{"formula": "W4Pd", "sg": "Fmmm, No. 69", "xc": "rev-vdW-DF2", "mean density of states in a window of roughly ±0.2 eV centred on EF [states/eV per atom]": 0.564}
{"formula": "CaAuZn2Sn", "sg": "I4mm", "case": "on the lattice of CaAuZn2Ge", "xc": "HSE12s", "mean density of states in a window of roughly ±0.2 eV centred on EF [states/eV per atom]": 0.320}
{"formula": "Ti3AlC", "sg": "Pm-3m, No. 221", "case": "+2.4% biaxial strain in the (001) plane, other dimensions held", "xc": "TPSS", "mean density of states in a window of roughly ±0.2 eV centred on EF [states/eV per atom]": 0.655, "total energy per atom referenced to zero strain [meV atom⁻¹]": 17.66, "mean biaxial stress (tension positive) [GPa]": 8.583}
{"formula": "SrMnCoP2", "sg": "I-4m2, No. 119", "xc": "DFT-LDA", "mean density of states in a window of roughly ±0.2 eV centred on EF [states/eV per atom]": 0.498}